Computed values

LaO in Fm-3m was studied in PBEsol (remark: without LO-TO splitting), where its highest Γ-point phonon frequency equals 347 cm^-1. An isolated sheet of BSb was studied in PBEsol (remark: without LO-TO splitting), where its highest Γ-point phonon frequency equals 784 cm^-1. ordered Ta0.5Nb0.5P in P3m1 was studied in MACE-MPA-0 (machine-learned potential) (remark: without LO-TO splitting), where its highest Γ-point phonon frequency equals 356 cm^-1. PtInAl in F-43m was studied in PET-OMat-S (machine-learned potential) (remark: without LO-TO splitting), where its highest Γ-point phonon frequency equals 199 cm^-1.